Computed values

We ran HSE06-D3(BJ)//r2SCAN+rVV10 on the reaction Zr(HCOO)* + F* + HCOOH(g) → Zr(HCOO)2* + HF(g) at a top Zr atom (originally bonded to 6 F; already out on the surface, 6.4 Å from its lattice site) on F-covered monoclinic ZrO₂(1̄11), 18.0 F atoms/nm² (reconstructed surface, 1.33 nm² cell) (remark: not checked against measurements; includes a rearrangement of the surface; the surface has many rebuilt forms, and lower ones may exist; the surface is metastable, as it has a lower form) and found that its reaction energy of ligand uptake is -0.34 eV.
We ran r2SCAN+rVV10 on a C atom (in C3H7O; bonded to H, O and 2 C) of reacted iPrOH (split into C3H7O (on Si) and H (on N)) on β-Si₃N₄ (0001) surface without adsorbates (0.67 nm⁻² coverage) (remark: the surface is metastable, as it has a lower form; other products may be lower) and found that its C–H bond length is 1.09 angstrom, its C–O bond length is 1.44 angstrom, its shortest C–C bond length is 1.51 angstrom, its upper end of the C–C bond-length range is 1.52 angstrom and its vertical distance above the highest heavy atom of the adsorbate-free surface is 2.3 angstrom.
We ran transition-state theory with Eckart tunneling on r2SCAN-D4//ωB97X-D3(BJ) on the gas-phase oxidative addition WCp2 + NH3 → WH(NH2)Cp2 (remark: the same calculation in ωB97M-V missed its lab check on rates; needs a change of spin, so may be far slower; another path, which needs no crossing of spins, may set the rate; may be far slower at low pressure; strong spin-orbit coupling is left out) and found that its log10 of the HPL rate coefficient (cm³ molecule⁻¹ s⁻¹) on the singlet PES at 100 °C is -16.9, its log10 of the HPL rate coefficient (cm³ molecule⁻¹ s⁻¹) on the singlet PES at 200 °C is -16.3, its log10 of the HPL rate coefficient (cm³ molecule⁻¹ s⁻¹) on the singlet PES at 300 °C is -15.7 and its log10 of the HPL rate coefficient (cm³ molecule⁻¹ s⁻¹) on the singlet PES at 400 °C is -15.3.
We ran HSE06 on r2SCAN geometries on an O atom (bonded to 2 In and 2 Ga; 3.56 Å from the defect) at an O vacancy (charge 0; the missing O was bonded to 3 In; nearest metals In at 1.5 Å, In at 2.2 Å, In at 2.6 Å, In at 3.5 Å and Zn at 3.5 Å) in amorphous InGaZnO_x (In/Ga/Zn molar ratio 5/1/6) (remark: such values missed their lab check; a learned potential made the glass; includes a lasting rearrangement of the glass) and found that its nuclear quadrupole coupling constant C_Q of ¹⁷O is 3.62 MHz.
We ran rev-vdW-DF2 on atomic Ni adsorbed on Si-terminated NiSi2(111) precovered with 10.4 Si per nm² (1.15 nm² cell) and found that its q_ads (Bader) is -0.31 e, its work function shift upon adsorption is 0.05 eV and its highest-frequency harmonic mode of the adsorbate is 194 cm⁻¹.
When the reaction Cu(hfac)(cod)(g) + 3/2 Al(CH3)2Cl(g) + 7/3 H2(g) → CuAl(s) + 1/2 AlCl3(g) + cod(g) + 7/3 C2H2(g) + 2 CO(g) + 4/3 CH3(g) + 6 HF(g) (cod: 1,5-cyclooctadiene, hfac: hexafluoroacetylacetonate) is calculated with rev-vdW-DF2 (remark: this method missed its lab check, putting depositions too far uphill), the electronic energy change of the reaction, ΔE is 7.37 eV, the reaction Gibbs energy at 200 °C with all gaseous species at partial pressures of 1 bar is 0.96 eV, the reaction Gibbs energy at 300 °C with all gaseous species at partial pressures of 1 bar is -0.32 eV and the reaction Gibbs energy at 400 °C with all gaseous species at partial pressures of 1 bar is -1.58 eV.
When the etch step (*NH)(*O)Si(OH)2 + H2O(g) + H2O(g) → (*O)Si(OH)3 + *NH2 + H2O(g) (H2O breaking the Si-N back bond, with a second H2O as the proton's relay; once the site has reacted with 1 H2O) on amorphous Si2N2O with 1.7 NH2, 3.4 OH and 3.4 NH per nm² (at the Si that starts bonded to O at 1.62, O at 1.63, O at 1.66 and N at 1.71 Å, whose 1.71 Å bond breaks, 1.18 nm² cell) is calculated with rev-vdW-DF2//r2SCAN+rVV10 (remark: r2SCAN+rVV10 missed its lab check on barriers; a higher saddle may lie on the way; its edge-sharing tetrahedra may be unusually reactive; one patch of a glass that a learned potential made; one site of one small amorphous model; the surface is metastable, as it has a lower form), the E(TS) − E(adsorbed reactants) is 2.04 eV, the transition-state energy relative to the separated reactants is 0.54 eV, the energy barrier for the back reaction from the adsorbed product complex is 0.39 eV and the maximum energy increase from any state to any later state along the reaction path, counting desorption is 2.24 eV.
When the aqueous oxidation of the Si-H bond of Si(OSiH₃)₂(SiH₃)-H (a cluster model of silicon's native oxide) by H₂O₂ with HCl (one-step oxidation by 1 molar preassociated etchant with 3 added explicit waters) is calculated with ωB97M-V/SMD//B3LYP-D4 (remark: this method missed its lab check), the electronic energy of the pre-reaction complex with respect to the separated reactants is -30.4 kJ/mol, the electronic energy of the transition state relative to the separated reactants (Si-O forms, H-O forms, Si-H breaks, O-O breaks and 2 H transfers) is 68.7 kJ/mol and the electronic energy change from the isolated reactants to the product complex is -504.3 kJ/mol.
We ran r2SCAN+rVV10 on substitutional fluorine on the sulfur sublattice of an unsupported 2H-WS₂ monolayer at 2% tensile biaxial strain (remark: not checked against measurements) and found that its E_form (neutral) relative to the isolated F₂ molecule and α-S is -0.17 eV.
We ran RPBE on r2SCAN geometries on dissolved Sn in Hf in P63/mmc (remark: the same calculation in r2SCAN missed its lab check on differences between solutes) and found that its equilibrium activation enthalpy of vacancy-assisted diffusion, with its most stable site as the zero of energy is 3.05 eV.
We ran r2SCAN+rVV10 on the band of the antisymmetric Si-C stretch of CH3 bonded to Si (mixed with the rock of CH3 bonded to Si; one mode per cell) at the reacting site after the step SiMe3Cl → SiMe3* + Cl* on bare α-Al2O3(0001) (1.4 nm² cell) (remark: such values missed their lab check in r2SCAN+rVV10; other bonds also changed, which the equation doesn't show; the product may have lower forms) and found that its harmonic frequency is 695 cm⁻¹.
We ran ωB97M-V//ωB97X-D3(BJ) on IrH(CO)₃ + SiH₂Cl₂ → IrH(SiH₂Cl)Cl(CO)₃ (gas phase, oxidative addition) and found that its quantum tunnelling correction factor at 100 °C from the Eckart model for the highest transition state is 1, its quantum tunnelling correction factor at 200 °C from the Eckart model for the highest transition state is 1, its quantum tunnelling correction factor at 300 °C from the Eckart model for the highest transition state is 1 and its quantum tunnelling correction factor at 400 °C from the Eckart model for the highest transition state is 1.
We ran RPBE on CdS in F-43m (in tension along [100], other stresses relaxed) and found that its true stress in tension at 15% strain is 5.92 GPa, its true stress in tension at 17.5% strain is 7.17 GPa, its true stress in tension at 20% strain is 8.47 GPa and its true stress in tension at 22.5% strain is 9.77 GPa.
We ran DFT-PBEsol on Bi_5/RuO₂(110) (clean surface) (lowest in energy among the flat-lying isomers) (remark: the slab's magnetism may be an artefact) and found that its shortest Bi-Bi internuclear distance in the cluster is 3.06 angstrom, its shortest interatomic distance to O in the surface is 2.17 angstrom, its total Bader charge of the cluster is 2.91 e, its Hirshfeld net spin population N↑ − N↓ of the cluster is 0.0 μB and its cluster–support adhesion energy, E_adh (gas-phase cluster fixed in the adsorbed geometry as reference, positive for binding) is 10.06 eV.
When RhCl(CO)2 adsorbed on Rh(211) precovered with 7.5 NH per nm² (1.07 nm² cell) is calculated with r2SCAN+rVV10//rev-vdW-DF2 (remark: the same calculation in rev-vdW-DF2 missed its lab check on clean surfaces; the layer rearranges into a higher form than its reference, and a lower one may exist; an adsorbed state may be short-lived; the slab's lower magnetic state isn't used), the binding energy to the surface (negative if bound) is -3.62 eV.
We ran DFT (r2SCAN) on an O atom (bonded to 2 In, 1 Ga and 1 Zn at 1.94 to 2.30 Å) in amorphous In-Ga-Zn oxide (In:Ga:Zn = 4:1:1) (defect-free, quenched sample 7) (remark: such values missed their lab check; a learned potential made the glass) and found that its nuclear quadrupole coupling constant C_Q of ¹⁷O is 2.94 MHz and its EFG asymmetry parameter η is 0.51.
When C on B's site in BN in F-43m (neutral, 1 unpaired electron) is calculated with HSE06 (partly with r2SCAN force constants) + T-matrix (remark: not checked against measurements; leaves out scattering by the defect's spin or reorientation), the lowest resonance frequency in phonon scattering from the phase shifts, including broad resonances is 24 THz.
When an ordered monolayer of the phosphonic acid C11H26NO3P (R-PO(OH)2 → RPO3H* + ½ H2, R = 11-aminoundecyl) on unmodified platinum (111) (4.28 molecules per square nanometre, with 2 in the computational cell) is calculated with rev-vdW-DF2 (remark: this kind of calculation missed its lab check), the coating thickness t (highest atom of the surface before coating to highest atom of the monolayer, H ignored) is 15.0 angstrom.
When Ir(111), with a quarter layer of O in fcc hollows (2×2), after adsorbing 15.7 F per nm² (1.02 nm² cell) is calculated with r2SCAN+rVV10 (remark: a rebuilt layer, which a real surface needn't reach; from a provisional projection), the mean ICOHP of the intact back bonds to Ir, O before the modification (surface Ir bonded to 1 F of the added atoms) is -1.50 eV and the mean ICOHP of the intact back bonds to Ir, O after the modification (surface Ir bonded to 1 F of the added atoms) is -1.58 eV.
When the first intermediate on the reaction profile for Ta-O bond breaking in water with HF as the etchant (Ta₂O₅ represented by the TaO(OH)₂-OTaO(OH)₂ cluster) (4 further explicit waters, etchant at 1 mol/L, a path on which the metal first binds the new group; at this point: with the bond whole and a new group other than water on the metal) is calculated with B3LYP-D4/C-PCM, the Ta(central)–O(leaving) bond length is 1.897 angstrom, the new Ta–F bond length is 1.979 angstrom and the angle subtended at the central atom by the added group and the leaving group is 164 degrees.
When the reaction SiF3CH3* → SiF2CH3* + F* on Si/Ti-terminated Ti5Si3(0001) is calculated with RPBE//rev-vdW-DF2 (remark: not checked against measurements; the program warned about an electronic state), the ΔE_rxn (species adsorbed separately) is -1.32 eV.
When a surface Hf atom (bonded to 6 O, and to Br of the adsorbate; 3.1 Å below the adsorbate-free surface's top heavy atom) beside intact adsorbed SiBr4 on amorphous HfO₂ with 6.7 OH groups/nm² (0.84 nm⁻² coverage) is calculated with PBEsol ΔSCF on r2SCAN+rVV10 geometries (remark: its lab check passed, but had no case like this; one small patch, and a learned potential made the glass; at best metastable, as a reacted form is lower; less sure for a transition metal in a compound), the Hf 4f7/2 binding energy shift relative to the substrate peak is 0.45 eV.
When gaseous Ru(allyl)Cl(CO) (name: (allyl)(carbonyl)chlororuthenium) is calculated with G0W0@ωB97X-D3(BJ)//ωB97X-D3(BJ) (remark: not checked against measurements), the binding energy of occupied level 7, counted from the highest, with levels of like energy grouped is 11.8 eV, the binding energy of occupied level 8, counted from the highest, with levels of like energy grouped is 12.7 eV, the binding energy of occupied level 9, counted from the highest, with levels of like energy grouped is 14.3 eV, the binding energy of occupied level 10, counted from the highest, with levels of like energy grouped is 14.7 eV, the binding energy of occupied level 11, counted from the highest, with levels of like energy grouped is 15.6 eV and the binding energy of occupied level 12, counted from the highest, with levels of like energy grouped is 15.7 eV.
We ran r2SCAN+rVV10 on the reaction NH3(g) + Cl* → NH2* + HCl(g) (exchange with a surface group; the molecule's H atom bonds to the surface group's Cl atom, and the rest of the molecule stays on the surface) at a surface Al atom on otherwise clean AlN(10-10) (a neighbouring N bears H, 1.23 nm² cell) (remark: not checked against measurements; a higher saddle may lie on the way; the barrier may be largely the molecule's release from another site) and found that its E(TS) − E(adsorbed reactants) is 3.04 eV, its transition-state energy relative to the separated reactants is 0.84 eV, its back-reaction barrier from the surface-bound products is 0.26 eV and its overall barrier height including desorption, max(Ej − Ei) over all states i and later states j is 3.61 eV.